Q: What does DD-PBE0 on HSE06 geometries give for a defect pair of substitutional C on the O site and a vacant O site in polar orthorhombic hafnium dioxide (Pca2$_{1}$, #29) (charge +3, spin 1/2, on the O site with 3 Hf at a mean 2.10 Å and the O site with 4 Hf at a mean 2.18 Å, about C1 symmetry, nucleus: O with 1 C at 1.40 Å and 3 Hf at 2.07 to 2.61 Å, 1.4 Å from the atom with the most spin) (remark: the electron may be partly the host's own)?
A: The isotropic ¹⁷O hyperfine coupling a is -11.3 MHz, the axial ¹⁷O hyperfine coupling b (A∥ = a + 2b) is -18.3 MHz, the quadrupole coupling eQVzz/h of ¹⁷O is -7.06 MHz and the net spin on the atom (in its Voronoi cell) is 0.106 electrons.

Q: What does HSE06 give for a defect pair of substitutional Ca on the Al site and substitutional Ga on the Al site in α-aluminium oxide (R$\bar{3}$c, #167) (charge 0, spin 1/2, about C1 symmetry, nucleus: O with 2 Al at 1.87 to 1.93 Å, 1 Ga at 1.93 Å and 1 Ca at 2.15 Å, 2.18 Å from the atom with the most spin)?
A: The isotropic ¹⁷O hyperfine coupling a is -61.0 MHz, the axial ¹⁷O hyperfine coupling b (A∥ = a + 2b) is -61.2 MHz, the quadrupole coupling eQVzz/h of ¹⁷O is -5.28 MHz, the field-gradient asymmetry η is 0.31, the net spin on the atom (in its Voronoi cell) is 0.364 electrons and the net s spin on the atom (in its PAW sphere) is 0.010 electrons.

Task: estimate the PBEsol on HSE06 geometries result for W on Zr's site in monoclinic ZrO2 (P21/c) (charge 0, spin 1, about C1 symmetry, nucleus: O with 3 Zr at 2.17 to 2.28 Å and 1 W at 2.20 Å, 2.2 Å from the atom with the most spin).
Answer: isotropic ¹⁷O hyperfine coupling a 0.91 MHz, axial ¹⁷O hyperfine coupling b (A∥ = a + 2b) 1.72 MHz, quadrupole coupling eQVzz/h of ¹⁷O -1.77 MHz and net spin on the atom (in its Voronoi cell) 0.042 electrons

Task: estimate the r²SCAN on HSE06 geometries result for Pt on Hf's site in HfZrO4 (Pc) (polar orthorhombic phase, Hf and Zr in alternate (001) planes, charge -1, spin 1/2, about C1 symmetry, nucleus: O with 1 Pt at 2.07 Å, 1 Hf at 2.17 Å and 2 Zr at 2.18 to 2.27 Å, 2.07 Å from the atom with the most spin) (remark: in a test radical the isotropic part was over 25% off the all-electron value).
Answer: isotropic ¹⁷O hyperfine coupling a -11.8 MHz and axial ¹⁷O hyperfine coupling b (A∥ = a + 2b) -3.02 MHz